| formula | system | theory | remark | result |
|---|---|---|---|---|
| amorphous InGaZnO4 of low density (5.24 g/cm³) | Ga atom (bonded to 4 O; 3.64 Å from the defect) at an O vacancy (charge +2; the missing O was bonded to 2 Ga and 1 Zn; nearest metals Zn at 1.7 Å, Ga at 2.6 Å, Ga at 2.8 Å, Ga at 3.6 Å and Ga at 3.7 Å) | LAK on r²SCAN geometries | such values missed their lab check; a learned potential made the glass; includes a lasting rearrangement of the glass | nuclear quadrupole coupling constant C_Q of ⁷¹Ga -18.2 MHz |
| α-cristobalite SiO2(101) with 4.9 single silanols per nm² | C atom (in C3H10HfNO2; bonded to 2 H, N and C) of the adsorbed product of the step O-Hf(NEtMe)2(OH)* + H2O → O-Hf(NEtMe)(OH)2* + HNEtMe (earlier: Hf(NEtMe)4 binds at O-H and loses NEtMe as HNEtMe, then H2O replaces the grafted group's NEtMe with OH, releasing HNEtMe), coverage 0.61 per nm² | r²SCAN on r²SCAN+rVV10 geometries | the product may have lower forms | C Bader charge (ground state) 0.40 e; Bader charge on C in the core-hole state, including the charge of the hole -0.74 e; number of electrons gained by the adsorbate on core-hole formation from Bader analysis, which overestimates the charge transfer 0.10 |